Computed values

Q: What does r2SCAN+rVV10 give for orthorhombic Cu1 Mg2 in Pnma?
A: The density is 3.59 g cm⁻³, the ΔE vs. competing phases is 66 meV per atom, the atomization energy per atom is 2.60 eV/atom and the electronic density of states at the Fermi level N(E_F) is 0.32 per eV per atom.

Q: What does DFT (r2SCAN) give for rhombohedral Al1 F12 Li1 Mg2 Na4 in R3 (remark: without LO-TO splitting)?
A: The highest optical phonon frequency at Γ is 647 cm⁻¹.

Q: What does hybrid DFT (HSE06) give for cubic F6 In1 Li1 Tl2 in Fm-3m?
A: The magnetic moment per atom is 0.00 μ_B/atom.

Task: estimate the r2SCAN+rVV10 with independent particles and r2SCAN+rVV10's gap result for tetragonal Ag1 Al1 Se2 in P-4m2.
Answer: high-frequency dielectric constant ε_∞ in the independent-particle approximation 6.47 and polarization anisotropy of the absorption onset 0.72 eV

Q: What does PET-OMAD, anharmonic (SCPH) (on a structure that the potential relaxed and DFT didn't) give for rhombohedral Bi1 Cl6 Na1 Rb2 in R-3 (temperature: 300)?
A: The lowest static phonon frequency in the supercell at 300 K (SCPH, machine-learned potential) is -10 cm⁻¹, the static frequency of the softest cell-doubling mode at 300 K (SCPH, machine-learned potential) is -6 cm⁻¹ and the σ^A(300 K) from SCPH using an ML potential is 0.45.

Task: estimate the r2SCAN+rVV10 with independent particles and HSE06's gap result for orthorhombic Ga1 O4 Sb1 in Cmmm.
Answer: high-frequency dielectric constant ε_∞ in the independent-particle approximation 3.76, constringence 37.1, polarization anisotropy of the absorption onset 0.78 eV, theoretical maximum solar cell efficiency for a film 500 nm thick 0.2 % and absorption coefficient at 589 nm 0.00 per μm

Q: What does r2SCAN with spin-orbit coupling give for trigonal As1 Cl3 P2 Si3 in P31m?
A: The VB-edge spin splitting Δ_v from r2SCAN is 13 meV, the valence-band-edge Rashba constant calculated with r²SCAN is 0.25 eV Å, the r2SCAN share of the spin texture along one axis near the VBM is 50 %, the r2SCAN spin splitting at the conduction band minimum is 5 meV and the valley splitting energy at the top of the valence band with the r2SCAN meta-GGA is 0.000 meV.

Task: estimate the r2SCAN+rVV10 result for cubic Cl6 Ga2 Pd1 in Fm-3m.
Answer: magnetic moment per atom 0.00 μ_B/atom

Task: estimate the r2SCAN+U+rVV10 result for rhombohedral Cr1 In1 O3 in R-3.
Answer: DOS effective mass of electrons m_de 0.23 m₀, minimum energy separation to the next conduction band for states near the CBM 1.23 eV, minimum directional electron effective mass 0.36 m₀, electron effective mass in the heaviest direction 0.37 m₀, interband spacing to the next-higher band at the electron band edge 1.36 eV and DOS effective mass m_d* for holes 4.71 m₀

Q: What does DFT (r2SCAN) give for ThSnH in Cmcm?
A: The average volume per atom is 20.0 Å^3/atom.

Q: What does hybrid DFT (HSE06) give for KNbMoO6 in P1?
A: The computed bandgap is 3.37 eV.

Task: estimate the DFT (r2SCAN) result for trigonal Cd2 P2 Pb1 in P-3m1.
Answer: E_form -0.12 eV/atom

Task: estimate the rev-vdW-DF2 result for Pt2Te3 in R-3m.
Answer: E_form -0.37 eV/atom

Q: What does r2SCAN, from the Fermi surface give for orthorhombic Co1 Sn1 Y1 in Pnma?
A: The average plasma frequency ω_p is 1.54 eV.

Task: estimate the r2SCAN with the coupling to phonons result for tetragonal Pt1 Tl2 in I4/mcm.
Answer: γ (r2SCAN) 4.73 mJ/(mol K²)

Q: What does isotropic Eliashberg theory in PBEsol give for BaCu2Ga in P63/mmc?
A: The isotropic Eliashberg T_c is 1.5 K.

Q: What does DFT (r2SCAN) give for BaBiO2Cl in Cmcm (remark: without LO-TO splitting)?
A: The highest optical phonon frequency at Γ is 562 cm⁻¹.

Q: What does r2SCAN+rVV10 give for TlLaSnTe3 in Imm2?
A: The lowest zone-center optical phonon frequency is -44 cm⁻¹ and the maximum phonon frequency ω_max is 154 cm⁻¹.

Task: estimate the DFT (r2SCAN) result for A15 Nb3Au (remark: the magnetic order is undecided).
Answer: magnetic moment per atom 0.17 μ_B/atom

Task: estimate the DFT (r2SCAN) result for Re2BeAlSi2 in P4mm.
Answer: magnetic moment per atom 0.13 μ_B/atom

Q: What does a learned potential, harmonic, on a structure that the potential relaxed and DFT didn't give for trigonal As1 Cd1 H1 Sr1 in P3m1?
A: The lowest Γ-point optical phonon frequency from a machine-learned potential (negative if imaginary) is 104 cm⁻¹, the highest zone-centre mode wavenumber from an ML force field neglecting LO/TO splitting is 1173 cm⁻¹, the lowest phonon frequency at cell-doubling wavevectors from a machine-learning potential (negative if imaginary) is 51 cm⁻¹, the most negative phonon frequency (MLIP, 0 if no imaginary modes) is 0 cm⁻¹, the phonon ω_max (MLIP) is 1289 cm⁻¹ and the MLIP-predicted mean phonon wavenumber is 315 cm⁻¹.

Task: estimate the DFT (PBEsol) result for monoclinic Cl1 O4 Ta1 in P2_1 (remark: without LO-TO splitting).
Answer: highest optical phonon frequency at Γ 931 cm⁻¹

Task: estimate the r2SCAN+rVV10, for one domain at 0 K result for tetragonal F4 K2 O1 Ti1 in P4mm.
Answer: magnitude of the longitudinal piezoelectric coefficient d_33 along c 23.3 pC/N

Q: What does DFT (r2SCAN) give for Ir2ZnAl in Fm-3m?
A: The minimum over directions of the r2SCAN phonon-limited resistivity ρ at 300 K is 2.67 μΩ·cm, the ratio of the largest to the smallest principal resistivity calculated with r2SCAN is 1, the phonon-limited resistivity at 77 K from the Ziman formula (r2SCAN) is 0.43 μΩ·cm, the r2SCAN phonon-limited TCR at 300 K is 0.36 % per K, the τ_Drude (300 K, r2SCAN) is 36.8 fs and the unscreened plasma frequency ω_p from the r²SCAN functional is 7.06 eV.

Task: estimate the DFT (r2SCAN) result for Li8ZrO6 in R-3.
Answer: DOS effective mass of electrons m_de 10.69 m₀, minimum directional electron effective mass 2.32 m₀, electron effective mass in the heaviest direction 10.74 m₀, interband spacing to the next-higher band at the electron band edge 0.23 eV, DOS effective mass m_d* for holes 4.58 m₀ and lowest hole effective mass in any crystal direction 1.96 m₀

Q: What does r2SCAN+rVV10 give for In3P2SBr in Pmn21?
A: The density is 4.48 g cm⁻³, the ΔE vs. competing phases is 33 meV per atom and the atomization energy per atom is 3.34 eV/atom.

Q: What does r2SCAN+rVV10 give for tetragonal As2 Sn1 Y1 in P4/mmm?
A: The E_form is -0.87 eV/atom.

Task: estimate the DFT (r2SCAN) result for cubic B6 Lu1 in Pm-3m.
Answer: average volume per atom 9.6 Å^3/atom

Q: What does hybrid DFT (HSE06) give for monoclinic LaTaO4 in P2_1/c?
A: The computed bandgap is 5.06 eV.

Q: What does r2SCAN+rVV10 give for CsPbF3 in Amm2?
A: The density is 6.11 g cm⁻³ and the atomization energy per atom is 3.98 eV/atom.
As measured, CsPbF3 (Pm-3m) has a density of 6 g/cm³.

Q: What does DFT (r2SCAN) give for tetragonal Al4 C1 O4 in I-4?
A: The magnetic moment per atom is 0.00 μ_B/atom.

Q: What does r2SCAN+U give for Li4WO5 in I4?
A: The average volume per atom is 8.8 Å^3/atom.